DFT results

- Ti3VAl2N2 in P3m1: PET-MAD-S 1.6 (machine-learned potential) lowest optical phonon at the zone centre (negative if imaginary) 106.8 cm⁻¹